Calculated properties

| Crystal | Symmetry | Case | Theory | Remark | Result |
|---|---|---|---|---|---|
| ordered Al$_{0.5}$In$_{0.5}$S | R-3m | lattice parameters set to ScInS$_{2}$ values | r²SCAN | - | Hill shear modulus 18.75 GPa; Young's modulus E in the Hill approximation 48.61 GPa; elastic tensor component C$_{11}$ 67.28 GPa; elastic tensor component C$_{12}$ 30.36 GPa; elastic tensor component C$_{13}$ 20.22 GPa; elastic tensor component C$_{33}$ 81.25 GPa |
| CrPd2Ag | P4/mmm | - | PBEsol+DMFT | - | calculated electronic band gap 0.00 eV |
| MoS$_{8}$TiV$_{2}$ | Pmm2 | - | v2-sregTM | - | DOS near E$_{F}$ (about ±0.4 eV) 0.462 states/eV per atom; spin polarisation near the Fermi level 22.60 %; maximum spin magnetic moment on a single atom 0.812 Bohr magnetons |
| ordered LaMo$_{0.5}$W$_{0.5}$N$_{3}$ | R3 | - | GGA-PBEsol | - | calculated electronic band gap 0.99 eV |
| ZrTiSe3Te | Cm | at 1.5 GPa | HSE | - | calculated electronic band gap 0.00 eV |
| Al$_{5}$NbTi$_{6}$ | P2/m | pressurized to 12 GPa | r²SCAN | - | atomic volume 15.0 Å^3/atom |
| Ag$_{2}$Se$_{3}$ | Fdd2 | - | HSE | - | calculated electronic band gap 0.52 eV |
| I$_{3}$Np | P6$_{3}$/m | - | HSE | not the ground state | net magnetic moment μ 1.00 μB per atom |
| Na2InGaTe4 | Pmm2 | - | GGA-PBEsol | - | atomic volume 35.6 Å^3/atom |
| MgHgSn2Sb4 | I-4 | - | HSE | - | atomic volume 34.7 Å^3/atom |
| Hf₂TlN | R3m | - | r²SCAN | - | formation energy per atom -1.04 eV/atom |
| Co$_{4}$PtW | F-43m | - | DFT-LDA | - | DOS near E$_{F}$ (about ±0.2 eV) 1.497 states/eV per atom; spin polarisation near the Fermi level -54.04 %; maximum spin magnetic moment on a single atom 0.586 Bohr magnetons |
| MoPd$_{3}$Si$_{2}$ | P4/mmm | - | GGA-PBEsol | without LO-TO splitting | ω$_{max}$(Γ) 312 cm-1 |
| F$_{5}$MnNaRb | Pmmm | - | HSE | - | calculated electronic band gap 2.86 eV |
| ordered In$_{0.6}$Ga$_{0.4}$P$_{0.2}$As$_{0.8}$ | Cm | - | PBEsol+D3 | - | formation energy per atom -0.26 eV/atom |
| cubic CaO$_{3}$Si perovskite | - | pressurized to 3 GPa | DFT-LDA | - | directionally averaged hole effective mass (harmonic mean) 0.852 m0 |
| Al$_{4}$CoHf$_{2}$ | Cm | - | r²SCAN | - | ρ 7.576 g/cm3; average nearest-neighbor distance ⟨d$_{NN}$⟩ 2.617 Å; unit-cell edge length a 10.36 Å; b 3.124 Å; c-axis length 7.185 Å; conventional unit-cell parameter β 98.98 ° |
| TaRu2RhAl2 | P4mm | - | r²SCAN | - | DOS near E$_{F}$ (about ±0.2 eV) 0.426 states/eV per atom |
| As$_{3}$GaIn$_{5}$Sb$_{3}$ | Pmm2 | (100) plane strained biaxially by +0.75% | PET-OMat-S (machine-learned potential) | - | E(ε) − E(0) 0.927 meV/atom; average of the two in-plane principal stresses (tension taken as positive) 0.616 GPa |
| Mn$_{3}$O$_{4}$Sr | P4/mmm | - | GGA-PBEsol | doubtful | net magnetic moment μ 1.27 μB per atom |
| AgCuIn$_{6}$Ni$_{4}$ | P2/m | [100] axis strained uniaxially by +0.8% | r²SCAN | - | first-shell In bond distance (max.) 3.216 Å; mean strain normal to the load axis -0.228 % |
| Cd$_{2}$Mg$_{2}$Sr | I4/mmm | - | r²SCAN | - | formation energy per atom -0.23 eV/atom |
| GaMn$_{2}$Nb | Fm-3m | - | MACE-MPA-0 (machine-learned potential) | - | atomic volume 14.2 Å^3/atom |
| Al$_{2}$AuCo$_{2}$FeTi$_{2}$ | P-4m2 | - | r²SCAN | - | DOS near E$_{F}$ (about ±0.4 eV) 0.353 states/eV per atom; maximum spin magnetic moment on a single atom 1.503 Bohr magnetons |